Relaxed structures from a DFT study of interstitial H in amorphous In-Hf-Zn oxide (In:Hf:Zn = 3:1:2)

They can include metastable forms and reference structures, such as a clean host or a free molecule. Learned potentials proposed many of the starting structures, and made any amorphous part.

A periodic cell (HHf10In30O85Zn20, charge -1), relaxed in HSE06:
146
Lattice="12.2257 0 0 0 12.2257 0 0 0 12.2257" pbc="T T T"
Hf 6.858 0.687 0.047
O 10.636 3.857 0.129
Zn 11.348 2.039 0.175
In 6.398 6.642 0.617
In 3.197 6.73 0.626
O 8.076 5.289 0.728
Zn 9.377 6.788 0.653
O 10.807 9.445 0.697
In 2.859 2.979 0.805
O 4.817 5.236 0.845
O 4.9 8.145 0.752
O 8.818 11.685 0.784
In 0.105 4.699 0.92
O 2.868 0.821 1.011
O 8.31 2.078 1.101
O 0.839 2.518 1.137
In 8.11 9.761 1.172
O 2.107 5.015 1.319
O 11.279 6.54 1.35
In 2.323 9.761 1.252
O 11.332 0.503 1.463
O 5.981 0.611 1.839
In 8.655 3.967 2.23
O 2.377 7.876 2.213
O 9.015 8.109 2.238
O 0.846 10.847 2.222
Hf 1 0.715 2.299
O 3.98 10.353 2.349
In 9.442 0.726 2.391
Zn 11.348 9.995 2.546
In 4.174 0.14 2.628
Zn 4.988 4.517 2.646
Zn 5.264 8.963 2.64
H 9.77 8.311 2.847
O 3.488 3.127 2.859
O 7.05 9.964 2.936
O 12.103 4.429 3.041
O 6.732 3.697 3.222
Zn 6.603 1.72 3.297
O 9.73 2.605 3.29
In 11.184 6.302 3.448
In 1.979 4.663 3.471
In 7.516 7.091 3.469
O 9.191 5.571 3.606
O 10 11.165 3.594
O 2.432 0.182 3.733
O 11.053 8.389 3.792
O 3.83 5.639 3.879
O 0.371 1.597 4.017
In 2.61 7.651 4.201
O 7.968 0.653 4.26
O 5.003 1.201 4.353
O 4.734 8.083 4.371
In 11.283 3.099 4.483
O 0.864 6.379 4.518
Hf 8.051 10.636 4.586
Zn 7.238 4.364 4.944
Zn 2.042 10.93 4.876
In 3.837 2.755 5.095
O 8.215 8.716 5.238
Zn 10.882 12.057 5.161
O 1.375 9.121 5.25
O 2.044 3.796 5.396
O 6.944 6.262 5.483
O 6.353 10.909 5.535
In 4.775 6.158 5.748
In 11.633 8.359 5.731
Zn 5.224 9.353 5.661
Zn 1.33 1.354 5.828
O 5.353 4.026 5.836
O 0.437 11.746 5.816
O 10.447 1.676 5.899
O 11.396 4.573 5.977
O 3.602 10.392 6.139
In 4.952 0.058 6.152
Hf 8.367 1.386 6.199
O 9.111 11.541 6.232
O 8.359 3.511 6.297
O 2.913 6.958 6.272
O 3.205 1.197 6.519
In 1.184 5.495 6.51
O 9.884 6.972 6.681
Hf 7.834 7.543 6.841
O 6.455 1.382 6.958
In 2.38 8.84 7.147
Hf 9.855 4.824 7.218
O 0.347 7.389 7.346
O 6.108 8.541 7.259
O 10.908 9.515 7.411
Zn 0.088 10.943 7.526
Zn 11.329 1.869 7.65
O 0.987 2.195 7.654
In 6.33 4.169 7.71
O 5.1 5.862 7.867
O 7.96 5.569 7.96
Zn 2.91 0.012 8.21
O 8.618 1.095 8.2
In 9.42 11.277 8.335
O 4.849 11.863 8.29
O 11.292 0.062 8.432
Zn 5.7 10.111 8.372
O 1.79 10.558 8.353
O 1.759 4.876 8.472
O 10.392 3.341 8.552
Hf 10.763 7.835 8.633
O 10.857 5.794 8.718
O 8.589 8.012 8.83
O 7.352 11.076 8.918
Hf 6.469 0.901 9.081
O 2.858 8.135 9.073
O 5.816 2.954 9.228
Hf 1.787 2.978 9.324
In 4.792 7.139 9.439
O 2.2 0.928 9.817
Zn 9.455 1.949 9.781
In 1.658 6.501 9.798
O 0.062 8.206 9.894
Zn 0.255 0.385 10.008
In 8.202 6.168 10.047
O 5.655 8.939 9.998
O 9.717 10.205 10.153
O 0.202 3.162 10.34
In 1.742 9.69 10.312
O 8.855 4.157 10.385
Hf 10.905 4.557 10.38
In 7.734 9.518 10.372
O 7.826 1.282 10.599
O 6.246 5.948 10.675
O 5.357 0.505 10.835
O 3.496 6.127 10.796
O 10.767 0.986 10.912
O 10.05 6.661 10.947
O 3.143 3.257 10.977
In 5.046 4.126 11.007
O 0.409 11.053 11.128
O 0.291 5.741 11.193
Zn 3.457 0.283 11.311
O 3.25 10.53 11.598
Zn 5.023 9.74 11.746
Zn 7.869 3.407 11.829
In 10.649 11.25 11.822
In 11.822 7.828 11.966
O 7.866 8.083 12.014
O 1.688 8.277 11.982
O 6.724 10.674 11.995
O 6.076 2.799 12.181

A periodic cell (Hf10In30O85Zn20), relaxed in r2SCAN:
145
Lattice="12.2257 0 0 0 12.2257 0 0 0 12.2257" pbc="T T T"
Hf 6.842 0.533 0.095
O 5.842 2.794 0.056
Zn 11.302 2.04 0.177
O 10.614 3.866 0.21
In 6.488 6.719 0.527
In 3.25 6.742 0.646
O 7.953 5.138 0.667
In 2.909 2.86 0.767
Zn 9.404 6.49 0.803
O 10.493 9.352 0.787
O 8.739 11.632 0.811
In 0.182 4.639 0.88
O 4.914 5.367 0.868
O 5.003 8.197 0.866
O 2.829 0.708 1.001
O 8.2 2.012 1.13
O 0.843 2.442 1.111
In 8.199 9.555 1.106
O 2.194 4.958 1.255
In 2.286 9.753 1.279
O 11.264 0.442 1.399
O 11.313 6.515 1.393
O 5.964 0.524 1.876
O 8.108 7.54 1.944
In 8.697 3.912 2.16
O 2.333 7.844 2.193
O 0.719 10.754 2.244
Hf 0.928 0.637 2.255
In 9.398 0.696 2.397
Zn 5.062 4.416 2.534
O 3.912 10.34 2.485
Zn 11.193 9.912 2.589
In 4.131 0.164 2.677
Zn 5.392 9.131 2.672
O 3.56 3.071 2.806
O 0.008 4.34 3.017
O 7.255 9.87 2.974
O 9.77 2.589 3.25
O 6.783 3.708 3.214
Zn 6.609 1.731 3.258
In 2.096 4.636 3.412
In 11.391 6.227 3.46
O 9.397 5.492 3.619
O 2.355 0.218 3.732
O 10.034 11.181 3.675
O 3.934 5.617 3.793
O 10.698 8.242 3.83
O 0.163 1.432 3.977
In 8.52 7.42 3.955
In 2.685 7.701 4.174
O 7.978 0.698 4.267
O 4.825 8.106 4.32
O 5.016 1.254 4.357
In 11.291 3.124 4.483
O 1.002 6.365 4.472
Hf 8.062 10.743 4.666
Zn 7.324 4.438 4.888
Zn 2.033 10.936 4.867
Zn 11.073 0.027 4.993
In 3.912 2.819 5.136
O 1.315 9.12 5.161
O 7.13 6.363 5.305
O 2.043 3.738 5.352
O 6.241 10.977 5.351
O 8.258 8.846 5.481
In 4.907 6.24 5.586
In 11.573 8.412 5.694
Zn 5.187 9.4 5.65
Zn 1.362 1.405 5.823
O 10.442 1.724 5.926
O 5.409 4.128 5.86
O 11.456 4.648 5.938
O 0.506 11.793 5.863
O 3.542 10.376 6.14
In 4.935 0.103 6.163
Hf 8.36 1.442 6.229
O 3.004 6.961 6.246
O 8.361 3.592 6.312
O 8.987 11.634 6.318
O 3.207 1.249 6.534
In 1.251 5.496 6.485
O 9.84 6.993 6.65
O 6.436 1.438 6.966
Hf 7.647 7.507 7.024
In 2.303 8.823 7.13
Hf 9.907 4.889 7.213
O 0.361 7.425 7.285
O 6.115 8.776 7.269
O 10.914 9.576 7.362
Zn 0.069 10.995 7.535
O 0.973 2.214 7.644
Zn 11.313 1.899 7.688
In 6.445 4.207 7.713
O 5.608 6.24 7.668
O 8.068 5.575 8.047
Zn 2.826 0.047 8.203
O 8.575 1.218 8.263
O 4.773 11.964 8.301
Zn 5.571 10.231 8.426
O 1.76 10.556 8.378
In 9.382 11.385 8.379
O 11.284 0.099 8.461
O 10.417 3.41 8.546
O 1.807 4.875 8.462
Hf 10.74 7.907 8.55
O 10.844 5.869 8.767
O 8.602 8.049 8.829
O 7.285 11.181 8.941
Hf 6.418 0.973 9.115
O 2.818 8.101 9.056
O 5.774 3.03 9.227
Hf 1.749 2.971 9.341
In 4.788 7.174 9.378
Zn 9.38 2.058 9.848
In 1.641 6.486 9.826
O 2.136 0.905 9.854
O 12.201 8.225 9.891
O 5.552 9.01 9.98
Zn 0.196 0.38 10.073
In 8.215 6.213 10.153
O 9.682 10.252 10.154
In 7.672 9.569 10.293
In 1.677 9.68 10.328
O 0.168 3.168 10.378
O 8.82 4.075 10.439
Hf 10.855 4.555 10.398
O 6.2 5.935 10.568
O 7.73 1.359 10.679
O 3.528 6.134 10.786
O 5.331 0.428 10.861
O 10.686 1.01 10.913
O 3.095 3.269 10.944
In 4.981 4.198 11.02
O 10.05 6.509 11.13
O 0.288 5.724 11.201
O 0.338 11.034 11.212
Zn 3.432 0.225 11.301
O 3.215 10.48 11.632
O 7.831 7.985 11.657
Zn 7.664 3.314 11.814
Zn 4.995 9.72 11.768
In 10.566 11.263 11.867
In 11.728 7.785 11.959
O 1.614 8.255 11.981
O 6.719 10.586 12.045
